Calculated properties

crystal; system; functional; remark; free-surface segregation energy, ΔE_seg^FS, relative to substitutional solute in bulk W, for the lowest-energy site on either fracture surface (negative = segregation favored) [eV]
Zn solute at the Σ9(114)[1-10] STGB in bcc W; solute coverage of one atom per 0.85 nm²; DFT-r2SCAN; not checked against measurements; -2.57